Task: estimate the r2SCAN+rVV10 result for Al2GeI8 [C2/m].
Answer: volume 40.0 Å³ per atom

When PbZr0.5Ti0.5O3 (alloy) is measured, the bulk modulus is 76 GPa (ceramic, sample possibly porous).
Task: estimate the r2SCAN+U result for ordered PbZr₀.₅Ti₀.₅O₃ [P4mm, #99].
Answer: bulk modulus 109 GPa

Q: What does r2SCAN+U give for Sr₄Ca₃HgCo₄(PO₄)₈ [P1, #1]?
A: The largest atomic moment is 2.59 μB, the magnetisation is 0.00 T and the lead of parallel spins over the best other order is -2 meV per magnetic atom.

Q: What does hybrid DFT (HSE06) give for Sm₂Pt₂O₇ [Fd3̄m, #227] (remark: 4f levels left out)?
A: The theoretical band gap is 2.82 eV.

Task: estimate the DFT (r2SCAN) result for the (111) surface plane of CaCu₃Mn₂Ru₂O₁₂ [Pn3̄, #201].
Answer: surface energy 1.74 J/m²

Q: What does DFT (r2SCAN) give for a neutral O vacancy in LiNbO3-type ZnGeO3 [R3c]?
A: The change of the net moment by a vacancy is 0.00 μB.

Task: estimate the DD-r2SCANH with spin-orbit coupling result for La₂ZnO₄ [Cmce, #64].
Answer: excess of the least direct gap over the band gap by DD-r2SCANH 0.00 eV

Task: estimate the hybrid DFT (HSE06) result for ZnS₂O₆F₂ [P3̄, #147].
Answer: theoretical band gap 7.39 eV